First-principles data

α-cristobalite SiO2(101) surface with 4.9 OCH3 groups per nm², O atom (in CO; bonded to C) of reacted CO (turned into C2H3O (with CH3 from the slab, on O)), coverage 0.61 per nm²; PBEsol ΔSCF on r2SCAN+rVV10 geometries (remark: its lab check passed, but had no case like this; other products may be lower); core-level O 1s binding energy (from the vacuum level of the adsorbate-free surface, calibrated to one measured line): 536.61 eV; core-level O 1s binding-energy shift (relative to the substrate's own line): -0.25 eV
surface-hydroxylated m-HfO2(-111) (2.3 OH_t and 2.3 OH_br per nm²), O atom (in Cl3HMoO; bonded to H and Mo, and to Hf of the surface) of the adsorbed product of the step O-MoCl4* + H2O → O-MoCl3(OH)* + HCl (earlier: MoCl5 binds at O-H and loses Cl as HCl), coverage 0.76 per nm²; HSE06 ΔSCF on r2SCAN+rVV10 geometries (remark: its lab check passed, but had no case like this; the product may have lower forms); core-level O 1s binding energy (from the vacuum level of the adsorbate-free surface, calibrated to one measured line): 536.88 eV; core-level O 1s binding-energy shift (relative to the substrate's own line): 1.69 eV
amorphous Al2O3 with 7.2 OH per nm², O atom (bonded to C and Hf, and to Al of the surface) of intact adsorbed Hf(OtBu)4, coverage 0.45 per nm²; PBEsol ΔSCF on r2SCAN+rVV10 geometries (remark: its lab check passed, but had no case like this; one small patch, and a learned potential made the glass; the surface is metastable, as it has a lower form; partly dissociated, with a bond stretched by over 18%; a bond of the surface opens); core-level O 1s binding energy (from the vacuum level of the adsorbate-free surface, calibrated to one measured line): 536.39 eV; core-level O 1s binding-energy shift (relative to the substrate's own line): 0.35 eV
hydroxylated wurtzite ZnO(0001) with a bridging OH density of 5.6 × 10¹⁴ cm⁻², O atom (in OH; bonded to H, and to 3 Zn of the surface) of reacted HCOOH (split into OH (on Zn) and CHO (on O and Zn)), coverage 0.92 per nm²; PBEsol ΔSCF on r2SCAN+rVV10 geometries (remark: the slab has an unscreened polarization field; the slab's own field lowers the top's lines by roughly 0.2 eV against the substrate's; other products may be lower); core-level O 1s binding energy (from the vacuum level of the adsorbate-free surface, calibrated to one measured line): 534.60 eV; core-level O 1s binding-energy shift (relative to the substrate's own line): 1.08 eV
hydroxylated anatase TiO2(001), with 4.7 terminal OH per nm², surface O atom (bonded to 2 Ti, and to Si of the adsorbate; 0.7 Å below the adsorbate-free surface's top heavy atom) beside intact adsorbed SiCl4, coverage 0.78 per nm²; r2SCAN ΔSCF on r2SCAN+rVV10 geometries (remark: its lab check passed, but had no case like this; the real surface's full reconstruction is left out); core-level O 1s binding energy (from the vacuum level of the adsorbate-free surface, calibrated to one measured line): 536.85 eV; core-level O 1s binding-energy shift (relative to the substrate's own line): 1.19 eV; initial-state part of the O 1s shift (relative to the substrate's own line): 0.40 eV; final-state (screening) part of the O 1s shift (relative to the substrate's own line): 0.79 eV
hydroxylated (0001) surface of hexagonal La2O3 with 10.0 OH groups per nm², surface O atom (bonded to H and 2 La, and to Hf of the adsorbate; level with the adsorbate-free surface's top heavy atom) beside the adsorbed product of the step O-Hf(NMe2)3* + H2O → O-Hf(NMe2)2(OH)* + HNMe2 (earlier: Hf(NMe2)4 binds at O-H and loses NMe2 as HNMe2), coverage 0.83 per nm²; r2SCAN ΔSCF on r2SCAN+rVV10 geometries (remark: its lab check passed, but had no case like this; one of several forms of this termination; the surface is metastable, as it has a lower form; the product may have lower forms; a little less sure, as it converged slowly); core-level O 1s binding energy (from the vacuum level of the adsorbate-free surface, calibrated to one measured line): 534.82 eV